{"formula": "Sc₂Au₃Zn intermetallic", "sg": "P3̄m1", "xc": "r2SCAN meta-GGA", "volume per atom [Å³ per atom]": 18}
{"formula": "beta-Nb2N", "sg": "P-31m", "xc": "DFT (PBEsol)", "volume per atom [Å³ per atom]": 13}
{"formula": "Pb₂CdSnTe₄ (lead cadmium tin telluride)", "sg": "P4mm", "xc": "r²SCAN+SOC", "ΔEf [eV/atom]": -0.4}
{"formula": "BaSrPd₂Ag intermetallic", "sg": "C2", "xc": "HSE06 hybrid DFT", "mean density of states in a window of roughly ±0.4 eV centred on EF [states/eV per atom]": 0.307, "largest normal-mode wavenumber at the simulation cell's Brillouin-zone center [cm-1]": 136.9, "mixing energy relative to Sr₂Pd₂Ag and Ba₂Pd₂Ag in the Immm structure [meV atom⁻¹]": 3.354}
{"formula": "Sn₂HfS₂Se₄", "sg": "P3m1", "xc": "r²SCAN+D3(BJ)", "density [g cm⁻³]": 5.891, "average nearest-neighbour interatomic distance [Å]": 2.639, "lattice parameter a [Å]": 3.752, "lattice constant c [Å]": 18.40, "mean distance d_avg of the 6 nearest atoms from the Hf site [Å]": 2.618}
{"formula": "Fe₂AlSi (iron aluminum silicide)", "sg": "P4/mmm", "case": "-2.4% biaxial strain in the (100) plane", "xc": "MACE-MPA-0 (machine-learned potential)", "strain energy Es [meV atom⁻¹]": 16.06, "mean in-plane stress (negative in compression) [GPa]": -10.14}
{"formula": "BiGaO2S", "sg": "P4mm", "xc": "SevenNet-l3i5+D3(BJ) (machine-learned potential)", "lowest Γ-point phonon frequency excluding acoustic modes (imaginary reported as negative) [cm-1]": 108.1}
{"formula": "EuGe2-type BaSi₂", "xc": "HSE06 hybrid DFT", "theoretical energy band gap [eV]": 0.0, "experiment": "BaSi2 (orthorhombic): band gap = 1.3 eV (polycrystal, resistivity vs temperature)"}